{"formula": "parallel bilayer of PtS2 on H-MoTe2 in AbA AbC stacking", "case": "stacking sequence read from the bottom up, capital letters denote anions, lattice-matched by strain", "xc": "HSE06-D3(BJ) on r²SCAN+rVV10 geometries", "remark": "not checked against measurements; sensitive to the layer spacing, which this method didn't relax", "relative energy vs. AbA BcA stacking [meV per unit cell]": 197.48}
{"formula": "parallel bilayer of SnS2 on H-MoTe2 with its upper layer shifted 5/12 of the cell's long diagonal from AbA AbC stacking", "case": "sites lettered from the bottom, anions in capitals, strained to a common lattice, AbA BcA is at 1/3", "xc": "r²SCAN+rVV10", "remark": "not checked against measurements; rough, as the gap is nearly or fully closed", "relative energy vs. AbA BcA stacking [meV per unit cell]": 12.75, "van der Waals gap (distance between facing atomic planes) [Å]": 3.339, "out-of-plane potential difference (top minus bottom, in vacuum) [mV]": -139.0}